First-principles data

Task: estimate the optB88-vdW result for a Pt(Pd)⁰ center in Ti2Pt3Pd3 (space group P63/mmc) (48-atom cell).
Answer: electronic density of states near the Fermi level (within about 0.4 eV) 0.449 states/eV per atom

Q: What does BEEF-vdW give for a Sb(Ta) center (site 1 of 3) in 4Ha-TaSe2 (1 in 12)?
A: The electronic density of states near the Fermi level (within about 0.4 eV) is 0.625 states/eV per atom.